formula, space group, case, functional, computed widest band gap in the vicinity of the Fermi level [eV], computed energy of the lowest unoccupied state relative to the highest occupied state [eV], measured
AgAlTe2, I-42d, "Cd substituting for Al, 1 in 8", LDA, 1.112, 0.000, undoped AgAlTe2 (I-42d): band gap = 2.27 eV
Ca2Al2O5, Ima2, -, r2SCAN0, 6.529, 6.529, -